Simulation summary

Formula	Space group	Theory	Mean electron effective mass [electron masses]
In2BAl3N6	Cm	DFT (LDA)	0.29